Simulation summary

* a-InGaZnO4 (cooling rate 270 K/ps), Zn atom (neighbours O at 1.86, 1.94, 2.08 and 2.11 Å; nearest metal In at 3.02 Å; 2.69 Å from the defect) at an O vacancy (charge +2; the missing O was bonded to 1 In, 1 Ga and 1 Zn; nearest metals In at 2.6 Å, Zn at 2.7 Å, Zn at 2.8 Å, Ga at 2.9 Å and In at 3.1 Å): LAK on r2SCAN geometries (remark: such values missed their lab check; a learned potential made the glass; includes a lasting rearrangement of the glass) zinc-67 quadrupolar coupling C_Q 45.1 MHz, electric field gradient asymmetry parameter 0.63